When the reaction Ru(dmpd)2 → Ru(dmpd)* + dmpd* (Ru(dmpd)2 = bis(2,4-dimethylpentadienyl)ruthenium) on bare Cu(111) (1.48 nm² cell, gas at 10 Pa) is calculated with transition-state theory on optB88-vdW//r²SCAN+rVV10 (remark: r2SCAN+rVV10 missed its lab check on sticking probabilities; crowded by its periodic images; from a constrained structure, not a true saddle; the product can fall back, so it assumes a further step that takes 1 s; with estimated vibrations), the log10 of net reaction events per site per second at 150 °C, disregarding competing reactions is -9.1, the log10 of net reaction events per site per second at 250 °C, disregarding competing reactions is -7.5, the log10 of net reaction events per site per second at 350 °C, disregarding competing reactions is -6.8 and the log10 of net reaction events per site per second at 450 °C, disregarding competing reactions is -7.6.
We ran transition-state theory on r²SCAN+rVV10 on the reaction O-H* + HfCp(NMe2)3 → O-Hf(C5H5)(NMe2)2* + HNMe2 (HfCp(NMe2)3 = (cyclopentadienyl)tris(dimethylamido)hafnium) at a full inhibitor layer of 1-hexyne (bound by BuCCH + OH* → C6H9* + H2O; 5.0 per nm²), less one molecule per cell, on amorphous HfO2 film surface with an areal OH density of 6.7/nm² (10 Pa gas pressure, 1.19 nm² cell) (remark: not checked against measurements; from a constrained structure, not a true saddle; one patch of a glass that a learned potential made; the final products' energy is unknown; with estimated vibrations) and found that its log10 of net reaction events per site per second at 150 °C, disregarding competing reactions is -38.9, its log10 of net reaction events per site per second at 250 °C, disregarding competing reactions is -32.9 and its log10 of net reaction events per site per second at 350 °C, disregarding competing reactions is -28.7.
We ran transition-state theory on ωB97M-V//r²SCAN+rVV10 on the reaction O-H* + Ni(dmap)2 → O-Ni(dmap)* + Hdmap (Ni(dmap)2 = bis(1-dimethylamino-2-propoxo)nickel) on amorphous SiO2 with 4.1 OH per nm² (1.45 nm² cell, gas at 10 Pa) (remark: r2SCAN+rVV10 missed its lab check on sticking probabilities; a spin crossing wasn't calculated; a structure isn't fully relaxed; an unconfirmed saddle; its electronic state is in doubt; one patch of a glass that a learned potential made; the path was followed in a higher electronic state; the slab has a lower form; with estimated vibrations) and found that its log10 of net reaction events per site per second at 150 °C, disregarding competing reactions is 3.4, its log10 of net reaction events per site per second at 250 °C, disregarding competing reactions is 4.1, its log10 of net reaction events per site per second at 350 °C, disregarding competing reactions is 4.1 and its log10 of net reaction events per site per second at 450 °C, disregarding competing reactions is 4.1.
When the reaction [C4H9S]* + InMe3 → Me* + [C4H9S]InMe2 (InMe3 = trimethylindium) at a full inhibitor layer of butanethiol (bound by BuSH → C4H9S* + ½ H2; 5.6 per nm²), less one molecule per cell, on bare TiN(100) (1.78 nm² cell, gas at 10 Pa) is calculated with transition-state theory on optB88-vdW//r²SCAN+rVV10 (remark: not checked against measurements; from a constrained structure, not a true saddle; in the adsorbed product the ligand only bridges to the surface; its electronic state is in doubt; the products lie above the transition state; the reference layer relaxed to a lower form; the separated products may be too high; the top may be a constrained point on the way into the layer; with estimated vibrations), the log10 of net reaction events per site per second at 150 °C, disregarding competing reactions is -10.4, the log10 of net reaction events per site per second at 250 °C, disregarding competing reactions is -7.3 and the log10 of net reaction events per site per second at 350 °C, disregarding competing reactions is -5.3.
When the reaction [C8H17S]* + HfCl4 → Cl* + [C8H17S]HfCl3* at a full inhibitor layer of 1-octanethiol (bound by OctSH → C8H17S* + ½ H2; 6.1 per nm²), less one molecule per cell, on clean W(110) (10 Pa gas pressure, 1.48 nm² cell) is calculated with transition-state theory on optB88-vdW//r²SCAN+rVV10 (remark: not checked against measurements; from a constrained structure, not a true saddle; the product can fall back, so it assumes a further step that takes 1 s; the top may be a constrained point on the way into the layer; with estimated vibrations), the log10 of net reaction events per site per second at 150 °C, disregarding competing reactions is -16.7, the log10 of net reaction events per site per second at 250 °C, disregarding competing reactions is -16.2 and the log10 of net reaction events per site per second at 350 °C, disregarding competing reactions is -15.8.
When the reaction Hf(NMe2)4 → C8H23HfN4* + H* (by C-H scission; Hf(NMe2)4 = tetrakis(dimethylamido)hafnium) at a full inhibitor layer of diethyl disulfide (bound by Et2S2 → 2 C2H5S*; 2.5 per nm²), less one molecule per cell, on clean Ru(0001) (10 Pa gas pressure, 1.57 nm² cell) is calculated with transition-state theory on rev-vdW-DF2//r²SCAN+rVV10 (remark: not checked against measurements; an unconfirmed saddle; assumes that the H is carried off; no path to this product was searched; with estimated vibrations), the log10 of net reaction events per site per second at 150 °C, disregarding competing reactions is -1.9, the log10 of net reaction events per site per second at 250 °C, disregarding competing reactions is -2.8 and the log10 of net reaction events per site per second at 350 °C, disregarding competing reactions is -3.4.